Crystal & System & Theory & Summed spin population Σρ(Al) [electrons] & Summed spin population Σρ(N) [electrons] & Summed spin population Σρ(Pt) [electrons] \\
\hline
w-AlN & Pt-for-Al substitution (Pt$_\text{Al}$), 0 charge state, S = 3/2, near-C3v symmetry & DD-PBE0 on HSE06 geometries & 0.15 & 1.33 & 1.52 \\